| Formula | Space group | System | Functional | Remark | ¹⁷O quadrupole coupling constant [MHz] | Voronoi spin population of the atom [electrons] |
|---|---|---|---|---|---|---|
| α-quartz SiO2 | P3221 | interstitial B, charge +2, spin 1/2, about C1 symmetry, nucleus: O with 1 B at 1.52 Å and 2 Si at 1.70 to 1.75 Å, 1.52 Å from the atom with the most spin | r2SCAN on HSE06 geometries | this charge is never the stable one | 6.28 | 0.053 |
| monoclinic HfO2 | P21/c | Sn on Hf's site next to a vacancy of O, charge +1, spin 1/2, on the O site with 3 Hf at a mean 2.08 Å, about C1 symmetry, nucleus: O with 4 Hf at 2.10 to 2.34 Å, 4.15 Å from the atom with the most spin | r2SCAN on HSE06 geometries | this charge is never the stable one | -1.22 | 0.030 |